Simulation summary

hafnium tin selenide (HfSnSe$_{4}$) (space group P2/m); PBE+D3(BJ); formation energy from the elements -0.8 eV atom⁻¹
indium aluminum sulfide (InAlS$_{3}$) (space group R32); PET-OMAD-S (machine-learned potential); formation energy from the elements -0.8 eV atom⁻¹
GeSi$_{2}$C$_{2}$Sn (space group P3m1); DFT (PBE) (remark: doubtful: it includes the strain energy of another functional's geometry); formation energy from the elements 0.5 eV atom⁻¹
In$_{6}$P$_{2}$As$_{3}$Sb (space group Cm); DFT (PBEsol) (remark: doubtful: it includes the strain energy of another functional's geometry); formation energy from the elements -0.2 eV atom⁻¹
intermetallic ThNi (space group Pnma); DFT (PBEsol); formation energy from the elements -0.4 eV atom⁻¹
ZrGeSi$_{4}$N$_{8}$ (space group Pm); vdW-DF-C09 (remark: doubtful: it includes the strain energy of another functional's geometry); formation energy from the elements -1.1 eV atom⁻¹
MgAg (space group Pm-3m); DFT (LDA); formation energy from the elements -0.3 eV atom⁻¹; vs expt.: formation enthalpy = -9.2 kcal/mol (298 K)
intermetallic Mg$_{6}$Zn$_{5}$In (space group Imm2); PET-MAD-S 1.6 (machine-learned potential); formation energy from the elements 0.0 eV atom⁻¹
Li4TeSeO8 (space group Amm2); DFT (PBEsol); formation energy from the elements -1.5 eV atom⁻¹
beta-quartz SiO$_{2}$; WC (remark: doubtful: it includes the strain energy of another functional's geometry); formation energy from the elements -2.8 eV atom⁻¹; vs expt.: SiO2 (amorphous, vitreous): formation enthalpy = -903.49 kJ/mol (298 K)
tungsten molybdenum silicide (W$_{2}$MoSi$_{6}$) (space group C222); SevenNet-0 (machine-learned potential); formation energy from the elements -0.4 eV atom⁻¹
Ga4AlP4N (space group Cm); SevenNet-0 (machine-learned potential); formation energy from the elements -0.4 eV atom⁻¹
intermetallic MgTiCu$_{2}$ (space group P4/mmm); PET-OMat-S (machine-learned potential); formation energy from the elements -0.1 eV atom⁻¹
WMo3S6Se2 (space group Pm); PBE+D3(BJ); formation energy from the elements -0.9 eV atom⁻¹
Cd$_{2}$AsCl (space group R3m); DFT (r2SCAN) (remark: doubtful: it includes the strain energy of another functional's geometry); formation energy from the elements -0.5 eV atom⁻¹
In$_{2}$Ga$_{6}$As$_{5}$N$_{3}$ (space group Pm); DFT (r2SCAN); formation energy from the elements -0.2 eV atom⁻¹